Computed values

| Compound | Symmetry | Case | Method | Result |
|---|---|---|---|---|
| C10H9IN2O | No. 2 | - | rVV10 | theoretical smallest direct gap 2.739 eV |
| SrMg3SiN4 | No. 8 | - | HSE | theoretical smallest direct gap 3.109 eV |
| C4O2S4 | No. 14 | - | r2SCAN+D3(BJ) | theoretical smallest direct gap 2.727 eV |
| Ga5Sb2AsSe3 | No. 25 | - | HSE | theoretical smallest direct gap 1.068 eV |
| Sn4Ge4SeSTe6 | No. 2 | - | r²SCAN | theoretical smallest direct gap 0.276 eV |
| Cd4SSe2Te | No. 25 | 2 GPa | PBE0@PBE | theoretical smallest direct gap 1.891 eV |
| MgAl2GeO6 | P-3m1 | -2.4% biaxial strain in the (0001) plane, other dimensions held | r2SCANh | theoretical smallest direct gap 2.129 eV |
| Sb2Si3S9 | No. 176 | +2% (0001) biaxial strain, out-of-plane dimension fixed | HSE06+D3(BJ) | theoretical smallest direct gap 2.881 eV |
| ZrMoWO8 | No. 8 | uniaxially strained by -0.75% along [010] | HSE | theoretical smallest direct gap 4.215 eV |
| fergusonite LuNbO4 | - | - | GGA-PBEsol | theoretical smallest direct gap 3.677 eV |
| Cs6OSe2 | No. 164 | in the unit cell of Rb6OSe2 | r2SCAN0 | theoretical smallest direct gap 4.430 eV |
| GeC | No. 194 | - | r2SCAN+rVV10 | theoretical smallest direct gap 0.755 eV |
| La4HfZrO10 | No. 38 | - | DFT-LDA | theoretical smallest direct gap 3.466 eV |
| Al5InSb2As4 | No. 156 | - | HSE | theoretical smallest direct gap 1.262 eV; median energy of the optical transitions 4.645 eV |
| LiO2Cl | No. 63 | - | HSE06+D3(BJ) | theoretical smallest direct gap 5.272 eV |
| Sb4Ta2O11 | No. 2 | +3% (001) biaxial strain | r²SCAN | theoretical smallest direct gap 3.150 eV |